r2SCAN+rVV10 run on β-Si3N4(0001) functionalized with NH2 at 6.0/nm² and NH at 6.0/nm², gain peak (mostly the bend of NH bonded to two Si) in the infrared difference spectrum (after less before, reacting groups only, field normal to the surface, 20 cm-1 line width) of the step N-H* + SiMe3Cl → N-SiMe3* + HCl, supercell cross-section 1.5 nm² (remark: not checked against measurements; the product may have lower forms) finished: increase in infrared intensity per cell (equivalent single line of the same height) = 75 km/mol
r2SCAN+rVV10 run on otherwise H-saturated Si(110) surface, gain peak (mostly the Si-H stretch of SiH bonded to three Si) in the infrared difference spectrum (after less before, reacting groups only, field normal to the surface, 20 cm-1 line width) of the step SiH4(g) → SiH3* + H* (at two bonded surface atoms (bare Si and bare Si)), supercell cross-section 1.3 nm² (remark: not checked against measurements; this method's intensities are noisy on Si and Ge, and weak ones by twofold or more; the product may have lower forms) finished: increase in infrared intensity per cell (equivalent single line of the same height) = 7.1 km/mol
r2SCAN+rVV10 run on H-passivated Ge(100)-2×1 surface made up of H–Ge–Ge–H dimers, gain peak (mostly the umbrella of CH3 bonded to N; the higher in wavenumber of 2 such) in the infrared difference spectrum (after less before, reacting groups only, field normal to the surface, 20 cm-1 line width) of the step Ge-H* + SiMe3(NMe2) → Ge-NMe2* + SiHMe3, supercell cross-section 1.3 nm² (remark: not checked against measurements; this method's intensities are noisy on Si and Ge, and weak ones by twofold or more; the product may have lower forms) finished: increase in infrared intensity per cell (equivalent single line of the same height) = 3.6 km/mol
r2SCAN+rVV10 run on a-SiO2 surface at a coverage of 4.1 OH/nm², gain peak (mostly the antisymmetric C-H stretch of CH2 bonded to C and Si) in the infrared difference spectrum (after less before, reacting groups only, field normal to the surface, 20 cm-1 line width) of the step O-H* + Si(nPr)Cl3 → O-Si(nPr)Cl2* + HCl, supercell cross-section 1.5 nm² (remark: not checked against measurements; one small patch, and a learned potential made the glass; the product may have lower forms) finished: increase in infrared intensity per cell (equivalent single line of the same height) = 6.9 km/mol